DFT results

r2SCAN+rVV10 with dielectric-dependent hybrid r2SCAN band edges gives Fd-3m Ge(110) on P-4m2 Si3Ge(112) [diamond structure (110)] (remark: not checked against measurements) a valence offset (film less substrate) of 0.59 eV and a conduction offset (film less substrate) of 0.41 eV.